Computed values

1. CH<sub>3</sub>C(CH<sub>3</sub>)N* + O* → CH<sub>3</sub>C(CH<sub>2</sub>)N* + OH* on Mo(111): RPBE//rev-vdW-DF2 activation barrier with respect to the separately adsorbed reactants 0.53 eV